First-principles data

| formula | space group | functional | net moment [μB/atom] |
|---|---|---|---|
| BiInSe2 | P4/mmm | r²SCAN+rVV10 | 0.00 |